bare (0001) surface of α-Al₂O₃, ordered monolayer of the thiol C12H10S (R-SH → RS* + H*, R = biphenyl-4-yl, H* on a surface anion)
functional: optB88-vdW on rev-vdW-DF2 geometries
remark: not checked against measurements; a small difference, which magnifies errors
reaction energy per added molecule (on going from 2.56 to 3.41 per nm², negative if favourable): -2.6 eV
reaction energy per added molecule (on going from 3.41 to 5.11 per nm², negative if favourable): -2.0 eV

bare C54-TiSi2(001), reaction MoO2Cl2 → MoO2Cl* + Cl* at a full inhibitor layer of butanethiol (bound by BuSH → C4H9S* + H*; 5.1 per nm²), less one molecule per cell,, 1.57 nm² cell, gas at 10 Pa
functional: transition-state theory on r2SCAN+rVV10
remark: not checked against measurements; from a constrained structure, not a true saddle; other bonds change too; the slab has a lower form; with estimated vibrations
log10 of the reverse rate constant in s⁻¹ (400 °C): 12.1

Re₂Al (No. 139), 0.2 atomic percent excess aluminum
functional: PBEsol + transition-state theory with r2SCAN vibrations
remark: the same calculation in r2SCAN missed its lab check on diffusion in compounds; the path's top is no true saddle, so the barrier is a little low; a lower path may exist
Arrhenius activation energy at 300 °C of the net-transport (not tracer) diffusivity of whole formula units (along c): 5.98 eV
log10 of the net-transport (not tracer) diffusivity of whole formula units in cm²/s at 100 °C (along c): -81.2
log10 of the net-transport (not tracer) diffusivity of whole formula units in cm²/s at 300 °C (along c): -53.0
log10 of the net-transport (not tracer) diffusivity of whole formula units in cm²/s at 400 °C (along c): -45.2

Ruddlesden-Popper Sr3Ti2O7 with 1 La for Sr and 1 Al for Ti in 2 formula units, lowest arrangement found, stress-free, space group Amm2, the ideal Ruddlesden-Popper cell's axes a ≤ b, single domain at 0 K and fixed strain
functional: r2SCAN+rVV10 with PBEsol's Born charges and ε∞
remark: this method missed its lab check; functionals disagree on whether it's polar
lowest principal static permittivity: 29.3
middle principal static permittivity: 57.5
highest principal static permittivity: 57.9

clean TiN(100), ordered monolayer of the phosphonic acid C12H27O3P (R-PO(OH)2 → RPO3* + H2, R = dodecyl), 4.48 molecules/nm², 2 per cell
functional: rev-vdW-DF2
number of gauche bonds in the tails: 0 per cell
mean number of bonds to the surface: 2.5 per molecule
mean bond length from the molecule's O to the surface's Ti: 1.91 Å

AlH₂(N(CH₃)₃) adsorbate on the Al/Sc-terminated (111) surface of Al₃Sc
functional: rev-vdW-DF2
shortest bond from adsorbate Al to surface Al: 2.70 Å
shortest bond from adsorbate Al to surface Sc: 2.82 Å
shortest bond from adsorbate H to surface Sc: 2.07 Å
Al-N bond length within the adsorbate: 2.10 Å
C-N bond length within the adsorbate: 1.48 Å
longest Al-H bond length within the adsorbate: 1.68 Å

antipolar Pbca Hf₀.₅Zr₀.₅O₂ (001) slab in vacuum (6 cation layers), indexed with a = 10.0 Å, b = 5.2 Å, c = 5.1 Å, alternating Hf/Zr planes, -1.5% in-plane biaxial strain, unpassivated
functional: one-shot HSE06 on r2SCAN+rVV10 orbitals and geometries
remark: not checked against measurements; the k-mesh can miss a band edge
ionisation energy (mean of both faces): 7.80 eV
electron affinity (mean of both faces): 2.70 eV
theoretical band gap (counting any surface states): 5.1 eV

reaction cyclo[CH(SiCl₃)CHCHCHCH]* → cyclo[CH(SiCl₂)CHCHCHCH]* + Cl* on Si-terminated Mo₃Si(110)
functional: r2SCAN+rVV10//rev-vdW-DF2
remark: not checked against measurements
reaction energy (each species adsorbed separately): -1.51 eV

SiH₃SiH₂SiH₂* → SiH₂SiH₂* + SiH₃* on Si-terminated tetragonal MoSi₂(112)
functional: optB88-vdW//rev-vdW-DF2
remark: not checked against measurements
reaction energy (each species adsorbed separately): -0.80 eV

clean W(110), bis(2,4-dimethylpentadienyl)ruthenium adsorbed, 1.13 nm² surface unit cell, gas-phase pressure of 10 Pa
functional: transition-state theory on optB88-vdW//r2SCAN+rVV10
remark: not checked against measurements; crowded by its periodic images; the adsorbed molecule has a nearly broken bond
log10 of the equilibrium fractional coverage by the intact molecule, ignoring reactions (250 °C): 0.0

(111) generalized stacking fault at the midpoint of the 1/6[112̄] shear in an fcc Ag₀.₅Pd₀.₅ random solid solution, in the absence of segregation
functional: r²SCAN
remark: not checked against measurements
generalized stacking fault energy: 158 mJ/m²

B2 NiAl (Pm-3m), Sc on Ni's site
functional: GGA-PBEsol
remark: not checked against measurements
change in formation energy at a hydrostatic volume change of -1.5%: 223 meV
change in formation energy at a hydrostatic volume change of +1.5%: -218 meV
change in formation energy at -2% biaxial strain in the (001) plane: 144 meV
change in formation energy at +2% biaxial strain in the (001) plane: -269 meV
change in formation energy at -1% strain under uniaxial stress along [100]: 24 meV
change in formation energy at +1% strain under uniaxial stress along [100]: -37 meV

gas-phase reaction BiI3 + H2O → BiI2(OH) + HI
functional: transition-state theory on PBE0-D3(BJ)//ωB97M-V
remark: not checked against measurements; the saddle lies below the separated products; the barrier from the reactants' complex may be much higher
log10 of the rate per molecule in s⁻¹ under 100 Pa of the co-reactant (200 °C): -5.6
log10 of the rate per molecule in s⁻¹ under 100 Pa of the co-reactant (300 °C): -4.1
log10 of the rate per molecule in s⁻¹ under 100 Pa of the co-reactant (400 °C): -3.0

the coincidence interface of tetragonal MoSi2(110) with Si-terminated 3C-SiC(111), matched at 4:9 surface cells, rotated by 0.1°, SiC strained by -2% and -2.3%
functional: r2SCAN+rVV10
remark: the same calculation in r2SCAN missed its lab check; an idealized interface
work of adhesion: 3.77 J/m²

the asymmetric 76° grain boundary (-1 -5 2)/(-1 1 0) in C49 ZrSi2
functional: PBEsol + Landauer transport
remark: the same calculation in r2SCAN missed its lab check on pure metals' clean boundaries
specific resistance: 4.54 fΩ m²
mean electron reflection probability (incident from the (-1 -5 2) grain): 61.4 %
mean electron reflection probability (incident from the (-1 1 0) grain): 59.2 %
Landauer conductance per area: 0.1328 ×10¹⁵ S/m²

gaseous [TaH5]2
functional: PBE0-D3(BJ)
dipole moment: 4.07 D
HOMO energy: -7.88 eV
theoretical HOMO-LUMO gap: 4.75 eV
zero-point energy: 190.9 kJ/mol
standard entropy at 298 K: 349 J/(mol K)
harmonic wavenumber of the strongest infrared band: 1716 cm-1

Ru(0001), with a quarter layer of O in hcp hollows (2×2), As atom (bonded to 3 H, and to Ru of the surface) of intact adsorbed AsH3, coverage 0.99 per nm²
functional: RPBE ΔSCF on r2SCAN+rVV10 geometries
remark: its lab check passed, but had no case like this; its calibration, in a metal, may not carry over; at best metastable, as a reacted form is lower
core-level As 3d5/2 binding energy (from the Fermi level, calibrated to one measured line): 42.37 eV

amorphous HfO₂ surface bearing 6.7 OH groups per nm², reaction [CH3S]* + Hf(NMe2)4 → NMe2* + [CH3S]Hf(NMe2)3 (Hf(NMe2)4 = tetrakis(dimethylamido)hafnium) at a full inhibitor layer of methanethiol (bound by MeSH + OH* → CH3S* + H2O; 3.3 per nm²), 1.19 nm² surface unit cell, gas-phase pressure of 10 Pa
functional: transition-state theory on rev-vdW-DF2//r2SCAN+rVV10
remark: not checked against measurements; from a constrained structure, not a true saddle; one patch of a glass that a learned potential made; the products lie above the transition state; the separated products may be too high; with estimated vibrations
log10 of the net rate per site in s⁻¹, ignoring competing reactions (150 °C): -8.0
log10 of the net rate per site in s⁻¹, ignoring competing reactions (250 °C): -8.0
log10 of the net rate per site in s⁻¹, ignoring competing reactions (350 °C): -7.9

the gas-phase reaction Ir(Me-amd)(cod) → Ir(Me-amd) + cod, Me-amd: N,N'-dimethylacetamidinato, cod: 1,5-cyclooctadiene
functional: a collision-limit estimate on PBE0-D3(BJ)
remark: not checked against measurements
log10 of an upper bound on the high-pressure rate constant in s⁻¹ (200 °C): -32.5
log10 of an upper bound on the high-pressure rate constant in s⁻¹ (300 °C): -23.2
log10 of an upper bound on the high-pressure rate constant in s⁻¹ (400 °C): -16.6

Rh (No. 225), Si dissolved
functional: PBEsol on r2SCAN geometries
remark: the same calculation in r2SCAN missed its lab check on differences between solutes
equilibrium activation energy of diffusion by vacancies, from its most stable site: 3.35 eV

gas-phase dissociative ionization e⁻ + GeCl2(NMe2) → GeCl(NMe2)⁺ + Cl + 2 e⁻
functional: r2SCAN-D4//ωB97X-D3(BJ)
remark: not checked against measurements
thermochemical threshold energy at 0 K: 10.42 eV

AlMe3 adsorbed on Si(100)-(2×1), with one NH2 and one H on each dimer, and every NH2 on the same side of the row, coverage 0.85 per nm², intact
functional: RPA@PBEsol//r2SCAN+rVV10
remark: not checked against measurements; counts from the monomer, though the vapour can be largely dimers
adsorption energy (negative if bound): -1.19 eV

VC (Fm-3m), H migration by the interstitial mechanism, no tunneling
functional: RPBE + harmonic transition-state theory on rescaled r2SCAN geometries and vibrations
remark: not checked against measurements; run without spin, though r2SCAN would give the crystal moments; most of the impurity would be trapped at vacancies, so a measured diffusivity would be lower
log10 of the diffusivity in m²/s (100 °C): -10.0
log10 of the diffusivity in m²/s (400 °C): -8.4
log10 of the diffusivity in m²/s (800 °C): -7.6
activation energy of diffusion (Arrhenius slope at 400 °C): 0.27 eV
log10 of the diffusion prefactor D0 in m²/s (400 °C): -6.4

Au adatom defect in free-standing monolayer WTe₂ (2H phase)
functional: HSE06
remark: not checked against measurements
formation energy when neutral (from fcc Au): 2.20 eV